{"formula": "orthorhombic Au2In2SnSb", "sg": "Pmm2", "xc": "PW91", "calculated energy band gap [eV]": 0.00}